- tetragonal Sr4As2O in I4/mmm, No. 139: r²SCAN+rVV10 shifted to the HSE06 gap calculated absorption onset relative to the band gap 0.09 eV, direct absorption edge (α = 10 μm⁻¹) 2.63 eV, direct optical absorption coefficient α at λ = 589 nm 3.8 per μm, photovoltaic efficiency limit of a 0.5 μm film from direct optical transitions 22.9 %
- monoclinic NiAu2Zn2 in C2/m, No. 12: r2SCAN meta-GGA atomic volume 14.6 A^3/atom